Computed values

Within DFT-r2SCAN, monoclinic Sn2Cu5Pd [Pm, no. 6] (+1% [100] uniaxial strain) is found to have a density of states N(E) averaged over approximately EF ± 0.2 eV of 0.287 states/eV per atom, a ΔE vs. the undeformed cell of 0.509 meV per atom and a uniaxial tensile stress (negative in compression) of 0.993 GPa. Within DFT-r2SCAN, HfVWN3 [P3m1] (at 4.5 GPa) (remark: doubtful: the cell's symmetry or starting geometry may have kept it from a lower structure) is found to have a density of states N(E) averaged over approximately EF ± 0.2 eV of 0.516 states/eV per atom. Within DFT-PBEsol, tetragonal PdHfSiP [P4/nmm, no. 129] is found to have a density of states N(E) averaged over approximately EF ± 0.2 eV of 0.577 states/eV per atom. Within DFT-PBEsol, SnSi4C2Ge3 [Cm] (-1% biaxial strain in the (001) plane) is found to have a density of states N(E) averaged over approximately EF ± 0.2 eV of 0.080 states/eV per atom, a ΔE vs. the undeformed cell of 2.285 meV per atom and an average of the two in-plane principal stresses (tension taken as positive) of -2.086 GPa.